First-principles data

## SnS2 on In2Se3-tet
r2SCAN+rVV10 with HSE06 band edges results
barrier height for electrons going from the bottom layer to the top layer: -0.906 eV